Simulation summary

## Al2 As3 Ga4 P3 (P1, no. 1)
PBEsol results
mean interatomic distance between gallium and its 4 nearest neighbouring atoms: 2.405 Å

## GaAl2As3 (Immm)
SevenNet-l3i5 (machine-learned potential) results
G$_{VRH}$: 27.14 GPa
modulus of elasticity (Hill average): 72.84 GPa
Voigt-Reuss-Hill Poisson ratio ν$_{VRH}$: 0.342

## Ag1 Cu1 Ni1 Sn1(110) slab (F$\bar{4}$3m, no. 216), film 4.4 angstroms in thickness
PBEsol results
remark: doubtful
DOS within ~0.2 eV of E$_F$: 0.691 states/eV per atom

## 1T-TiSe$_2$ (P$\bar{3}$m1, no. 164), atomically thin sheet, 5 monolayers
LDA results
WF: 5.61 eV

## Cd3 Mg3 S3 Se1 Te2(10$\bar{1}$0) slab (P31m, no. 157), film 19.5 angstroms in thickness
HSE06@PBE results
calculated minimum direct band gap: 2.244 eV

## N2 Nb1 Ta1(11$\bar{2}$0) slab (P$\bar{6}$m2, no. 187), film 4.5 angstroms in thickness
PBE results
surface formation energy: 2.40 J/m2

## Nb1 O8 Ta1 Y2 (C2, no. 5)
r2SCAN results
a-axis length: 7.030 Å
cell parameter along the b axis: 10.98 Å
cell parameter along the c axis: 5.076 Å

## Co1 Pt1 Si2(100) slab (Pmn2$_1$, no. 31), film 10.3 angstroms in thickness
PBE results
WF: 4.73 eV

## argutite (GeO$_2$), (001) surface plane, film 4.3 angstroms in thickness
PBEsol results
remark: doubtful
⟨d$_{NN}$⟩: 1.781 Å
shortest interatomic distance: 1.761 Å

## Al4 As1 Ga1 P4 (Cm, no. 8)
HSE06@PBE results
calculated band-gap energy: 2.17 eV

## As1 Cl1 Ti1 (P3m1, no. 156), atomically thin sheet, 1L
HSEsol results
calculated minimum direct band gap: 1.661 eV

## Mg1 O5 Sn2(001) slab (Cmcm, no. 63), film 15.3 angstroms in thickness
MACE-MPA-0 (machine-learned potential) results
surface formation energy: 1.55 J/m2

## Si1 Sn5 (P$\bar{3}$m1, no. 164), neutral Sn vacancy defect (site 5 of 5), Sn-rich limit, 36-atom supercell
PBEsol results
remark: doubtful
formation energy: 1.31 eV

## antifluorite Mg2Ge (Fm-3m), neutral Ge interstitial, 24-atom cell, Mg-rich
MACE-MPA-0+D3(BJ) (machine-learned potential) results
formation energy: 2.32 eV

## Al1 As2 In2 Sb1(010) slab (Imm2, no. 44), film 8.6 angstroms in thickness
HSE06 results
calculated minimum direct band gap: 1.419 eV

## F2 Mg1 (Imma, no. 74), neutral interstitial F, periodic cell with 24 atoms
LDA results
total spin moment m$_s$ of the cell: 1 μB
largest local spin magnetic moment μ$_{spin}$: 0.470 μB

## Ge2 La1 O7 Y1 (C2, no. 5)
PBE results
CBM effective mass: 0.46 m0

## In1 Sn3 (I4/mmm, no. 139)
revPBE results
ΔH$_f$: 0.07 eV/atom

## baddeleyite-type HfO$_2$(001) slab, film 10.5 angstroms in thickness
PBE results
remark: doubtful: the cells may differ in a second way, such as a distortion that only some of them made, so their differences needn't come from the stated change
EA: 2.82 eV
experimental value: HfO2 (phase not stated): electron affinity 2.5 eV

## cubic SrSi$_2$, substitutional Pb impurity at the Si site, site fraction 1/16
LDA results
substitutional energy: 0.93 eV

## rutile (TiO$_2$), neutral interstitial O, O-rich limit, 24-atom supercell
r2SCAN results
formation energy: 2.10 eV

## Ge1 Si5 (P$\bar{1}$, no. 2), substitutional C impurity at the Ge site, site fraction 1/4
PBE0@PBE results
calculated widest gap in the density of states around E$_F$: 1.356 eV
calculated gap between the highest occupied and lowest unoccupied levels: 1.356 eV

## Ga1 In1 Te4 Zn1 (I$\bar{4}$, no. 82)
WC results
ΔH$_f$: -0.33 eV/atom

## fcc Ti(001) slab, film 6.2 angstroms in thickness
PBEsol results
DOS within ~0.2 eV of E$_F$: 2.255 states/eV per atom